Simulation summary

ZrCl₄ adsorbate on a hydroxylated monoclinic HfO₂(001) surface with a bridging OH coverage of 7.6 per nm², associative (non-dissociative) adsorption at 0.95 nm⁻²; RPBE-D3//r²SCAN+rVV10 (remark: not checked against measurements); E_ads (negative for stable adsorption): -1.97 eV
Ru(tmm)(CO)3 adsorbed on Al-terminated RuAl(100) precovered with 14.9 Al per nm², 1.61 nm² cell, tmm: trimethylenemethane; optB88-vdW//rev-vdW-DF2 (remark: the same calculation in rev-vdW-DF2 missed its lab check on clean surfaces; the surface itself rearranges; an adsorbed state may be short-lived; the layer is metastable); adsorption energy (negative values indicate binding): -1.95 eV
Al(CH₃)ClI adsorbed at the Al-terminated γ-TiAl(110) surface; RPBE//rev-vdW-DF2 (remark: the same calculation in rev-vdW-DF2 missed its lab check; some starts fell apart, so it may be short-lived); adsorption energy (negative values indicate binding): -0.98 eV; formation energy relative to Al(s), CH₄(g), HCl(g), HI(g) and H₂(g): -2.31 eV
adsorbed MoOI₂ on Mo(110) with preadsorbed O at 8.0 atoms/nm², surface cell area 1.12 nm²; r²SCAN+rVV10//rev-vdW-DF2 (remark: the same calculation in rev-vdW-DF2 missed its lab check on clean surfaces; the layer rearranges into a higher form than its reference, and a lower one may exist); adsorption energy (negative values indicate binding): -4.77 eV
BI₃ adsorbed on hydroxylated α-cristobalite SiO₂(101) with 4.9 single Si–OH groups per nm², associative (non-dissociative) adsorption at 0.61 nm⁻²; RPBE-D3//r²SCAN+rVV10 (remark: the same calculation in r2SCAN+rVV10 missed its lab check); E_ads (negative for stable adsorption): -0.68 eV
CH4 adsorbed on bare W(110), coverage 0.88 per nm², intact; r²SCAN+rVV10 (remark: this method missed its lab check); E_ads (negative for stable adsorption): -0.16 eV
CoCp(CO)2 adsorbed on Si-terminated CoSi2(111); r²SCAN+rVV10//rev-vdW-DF2 (remark: the same calculation in rev-vdW-DF2 missed its lab check); adsorption energy (negative values indicate binding): -1.62 eV; E_f (vs. Co(s), CH₄(g), H₂O(g), H₂(g)): 9.60 eV
SiBr₃Cl adsorbed on the Si-terminated NbSi₂(10-12) surface; r²SCAN+rVV10//rev-vdW-DF2 (remark: the same calculation in rev-vdW-DF2 missed its lab check); adsorption energy (negative values indicate binding): -0.51 eV; formation energy with HCl(g), SiH₄(g), HBr(g) and H₂(g) as reference species: -3.68 eV
SiH4 adsorbed on GaN(10-10), with one F on each top Ga and one H on each top N, coverage 1.01 per nm², intact; HSE06-D3//r²SCAN+rVV10 (remark: not checked against measurements); E_ads (negative for stable adsorption): -0.36 eV
H2O2 adsorbed on a free monolayer of MoS2, coverage 0.72 per nm², intact; ωB97M-V//r²SCAN+rVV10 (remark: not checked against measurements); E_ads (negative for stable adsorption): -0.22 eV
AlH₃(N(CH₃)₃) adsorption on Al/Co-terminated CoAl(110); RPBE//rev-vdW-DF2 (remark: the same calculation in rev-vdW-DF2 missed its lab check); adsorption energy (negative values indicate binding): -2.48 eV; E_f (vs. Al(s), CH₄(g), NH₃(g), H₂(g)): 0.90 eV
SiH₄/diamond(111) with 1 ML of H atop the surface C atoms, associative (non-dissociative) adsorption at 1.14 nm⁻²; RPA+rSE@PBEsol//r²SCAN+rVV10 (remark: not checked against measurements); E_ads (negative for stable adsorption): -0.15 eV
Co(acac)3 on hydroxylated α-Al₂O₃(0001) (15.3 bridging OH/nm²), associative (non-dissociative) adsorption at 0.73 nm⁻²; RPBE-D3//r²SCAN+rVV10 (remark: not checked against measurements); E_ads (negative for stable adsorption): -0.98 eV
SnF4 adsorbed on bare Cu(111), coverage 1.14 per nm², intact; rev-vdW-DF2 (remark: the same calculation in r2SCAN+rVV10 missed its lab check; partly dissociated, with a bond stretched by over 18%); E_ads (negative for stable adsorption): -2.31 eV
SiH2(NHtBu)2 adsorbed on Ru(0001), with a full layer of H in fcc hollows, associative (non-dissociative) adsorption at 0.63 nm⁻²; r²SCAN+rVV10 (remark: not checked against measurements; at best metastable, as a reacted form is lower in r2SCAN+rVV10); E_ads (negative for stable adsorption): -0.93 eV
CH₂NH adsorbate on the N/Ti-terminated TiN(100) facet; optB88-vdW//rev-vdW-DF2 (remark: the same calculation in rev-vdW-DF2 missed its lab check); adsorption energy (negative values indicate binding): -1.09 eV; formation energy E_f with respect to gaseous CH₄, NH₃ and H₂: 1.25 eV